Calculated properties

We ran r2SCAN on a missing Si atom close to the Si4O5N2/Si(001) heterointerface (0.6 Å into the Si from interface 2, at a site bonded to 2 O + 2 Si) (remark: one site in one model; one charge is only metastable; a nearby site is lower; a lower state of another sort isn't counted; the defect moves or rebonds away from this site; includes a wider rearrangement of the stack; its rebonding leaves an atom further out short of a bond; the same calculation in HSE06 missed its lab check) and found that its defect level (0/-1) above EV of silicon is 0.87 eV and its defect level (0/-2) above EV of silicon is 0.81 eV.